[r2SCAN] intermetallic Ni5RuPt5Cu (Pmmm, No. 47): shear modulus = 88 GPa, Young's modulus = 235 GPa